Simulation summary

NiBa₃O₅ (I4/mcm), N-on-O substitution (N_O) (next to 6 Ba), 1 in every 20 substituted / PBEsol+DMFT / max. long-lived d moment (PM state) 2.156 μB / largest instantaneous d-shell magnetic moment 2.280 μB
Co₅Cr, slab cut parallel to the (100) plane, ~7 Å thick ({110} of the parent cubic lattice), outermost Co replaced by Fe / PBEsol+DMFT / max. long-lived d moment (PM state) 2.009 μB / largest instantaneous d-shell magnetic moment 2.494 μB / quasiparticle mass renormalization 2.954
MgLa2CoC (P4/mmm) / PBEsol+DMFT / max. long-lived d moment (PM state) 0.223 μB / largest instantaneous d-shell magnetic moment 1.526 μB
Ni₃PtGeSi₃ (R3) / PBEsol+DMFT / max. long-lived d moment (PM state) 0.000 μB / largest instantaneous d-shell magnetic moment 0.961 μB
Au₂NiFe (P4mm) / PBEsol+DMFT / max. long-lived d moment (PM state) 2.539 μB / largest instantaneous d-shell magnetic moment 2.744 μB
Ni₂IrGe (P4/mmm), neutral H interstitial (Hᵢ), cell size N_atoms = 32 / PBEsol+DMFT / max. long-lived d moment (PM state) 0.145 μB / largest instantaneous d-shell magnetic moment 1.025 μB
Tl₂Pd (I4/mcm), (1 0 1) face, 6.5 Å thick film / PBEsol+DMFT / max. long-lived d moment (PM state) 0.012 μB / largest instantaneous d-shell magnetic moment 0.653 μB / quasiparticle mass renormalization 1.006
AlFe₃ (Fm-3m), Ag-on-Al substitution (Ag_Al), 1 in every 8 substituted / PBEsol+DMFT / max. long-lived d moment (PM state) 2.235 μB / largest instantaneous d-shell magnetic moment 2.555 μB
NiCo₅Se₈ (I-4m2) / PBEsol+DMFT / max. long-lived d moment (PM state) 0.505 μB / largest instantaneous d-shell magnetic moment 1.574 μB
WMn2Ga (Fm-3m), neutral Mn vacancy, 32-atom cell / PBEsol+DMFT / max. long-lived d moment (PM state) 1.176 μB / largest instantaneous d-shell magnetic moment 2.205 μB
Mn₃ZnO₇ (R-3) / PBEsol+DMFT (remark: not the ground state) / max. long-lived d moment (PM state) 2.933 μB / largest instantaneous d-shell magnetic moment 3.135 μB
Cu₂YO₄ (C2/c), P-on-O substitution (P_O), 1 in every 16 substituted / PBEsol+DMFT / max. long-lived d moment (PM state) 0.826 μB / largest instantaneous d-shell magnetic moment 0.952 μB
Zn₃NiY (P2₁/m), (0 1 0) face, 8.0 Å thick film / PBEsol+DMFT / max. long-lived d moment (PM state) 0.044 μB / largest instantaneous d-shell magnetic moment 0.914 μB / quasiparticle mass renormalization 1.073
Ag₄TeO₄S (P2₁3), Ti-on-Ag substitution (Ti_Ag) (6-fold site), 1 in every 16 substituted / PBEsol+DMFT / max. long-lived d moment (PM state) 1.056 μB / largest instantaneous d-shell magnetic moment 1.588 μB
VZr₃S₈ (R-3m), two-dimensional crystal, 2-layer / PBEsol+DMFT / max. long-lived d moment (PM state) 1.060 μB / largest instantaneous d-shell magnetic moment 1.901 μB / quasiparticle mass renormalization 1.913
CaCuO2 (P4/mmm), Sc substituting for Ca, 1 in 8 / PBEsol+DMFT / max. long-lived d moment (PM state) 0.135 μB / largest instantaneous d-shell magnetic moment 0.725 μB
MnTiSb (P4/nmm) / PBEsol+DMFT / max. long-lived d moment (PM state) 0.314 μB / largest instantaneous d-shell magnetic moment 1.958 μB / quasiparticle mass renormalization 1.374
CrSbSe₃ (Pnma) / PBEsol+DMFT / max. long-lived d moment (PM state) 3.242 μB / largest instantaneous d-shell magnetic moment 3.444 μB
rhombohedral FeBiO₃ (R3c) / PBEsol+DMFT / max. long-lived d moment (PM state) 4.674 μB / largest instantaneous d-shell magnetic moment 4.703 μB
Al₃Pd₂PtZr₃ (P-62m), (10-10) face, 6.0 Å thick film / PBEsol+DMFT / max. long-lived d moment (PM state) 0.024 μB / largest instantaneous d-shell magnetic moment 0.770 μB / quasiparticle mass renormalization 1.004
L21 AlCo₂Nb / PBEsol+DMFT / max. long-lived d moment (PM state) 0.571 μB / largest instantaneous d-shell magnetic moment 1.708 μB
Fe₆ScGe₄ (R-3m) / PBEsol+DMFT (remark: not the ground state) / max. long-lived d moment (PM state) 1.558 μB / largest instantaneous d-shell magnetic moment 2.223 μB
BaSr3Ni2O8 (Amm2) / PBEsol+DMFT / max. long-lived d moment (PM state) 0.102 μB / largest instantaneous d-shell magnetic moment 1.208 μB
Na2NiFeF7 (Imma), neutral Kr interstitial, 44-atom cell / PBEsol+DMFT (remark: not the ground state) / max. long-lived d moment (PM state) 4.833 μB / largest instantaneous d-shell magnetic moment 4.849 μB